Calculated properties

- RuPt [P6̄m2], (112̄0) surface, 4.1 Å thick film: rMS-RPBEl surface energy 2.53 J/m^2
- MgCd5Te6 [P-4m2], neutral Cd interstitial, 24-atom cell, from the pure elements: DFT-LDA (remark: doubtful) formation energy 1.56 eV
- Sr₃Ag₉Zn₂ [Immm]: PET-OMAD-S (machine-learned potential) ΔH_f -0.17 eV/atom
- MgMoN2 [P63/mmc], (11-20) surface, 5.8 Å film: HSE06 hybrid DFT (remark: doubtful: it includes the strain energy of another functional's geometry) surface energy 3.38 J/m^2
- TaNiGe [Pnma], (001) surface, 3.6 Å thick film: r2SCAN+rVV10 surface energy 2.51 J/m^2
- RuIr₂NiAl₄ [P4mm]: SOGGA (remark: doubtful: it includes the strain energy of another functional's geometry) ΔH_f -0.81 eV/atom
- ZrCuAl [P6̄2m], (101̄0) surface, 22.7 Å thick film: r2SCAN meta-GGA work function 3.56 eV
- Zn₂CrAl₃O₈ [R3̄m], neutral interstitial O (Oᵢ), cell size N_atoms = 28: GGA-PBEsol total spin magnetic moment of the cell 6 μB, largest atomic spin magnetic moment 2.452 μB
- Nb₂Au₃ [I4/mmm]: HSE06 hybrid DFT DOS near E_F (about ±0.2 eV) 0.543 states/eV per atom
- PuNiC₂ [Amm2], (010) surface, 4.5 Å thick film: r2SCAN meta-GGA DOS near E_F (about ±0.2 eV) 0.687 states/eV per atom, spin polarization ratio near the Fermi energy 82.35 %, largest atomic spin magnetic moment 4.717 μB
- BaPd₂Al₅ [Immm]: GGA-PBEsol bulk elastic modulus 77 GPa
- Y₄Cu₂ZnGa [R3̄m], substitutional Pb on the Ga site (PbGa), 1 out of 4: r2SCAN meta-GGA cell parameter a 4.997 Å, unit-cell parameter c 24.72 Å, ⟨d_NN⟩ (dopant site, 8-fold coordination) 3.178 Å, volume change per atom 1.708 %